crystal  space group  functional  result
Li$_{5}$MgSe  P4/mmm  r²SCAN  density 1.66 g/cm³; energy above competing phases 84 meV/atom; cohesive energy 2.28 eV/atom; states at Fermi level 0.30 per eV per atom
K$_{2}$SeF$_{6}$  P$\bar{3}$m1  r²SCAN  density 3.35 g/cm³; energy above competing phases 12 meV/atom; cohesive energy 3.44 eV/atom
SrSiTeO$_{6}$  P312  r²SCAN  density 4.88 g/cm³; energy above competing phases 9 meV/atom; cohesive energy 5.17 eV/atom
LaThBeSi3  C2221  r2SCAN+rVV10  density 6.42 g/cm³; energy above competing phases 11 meV/atom; cohesive energy 5.52 eV/atom; states at Fermi level 0.41 per eV per atom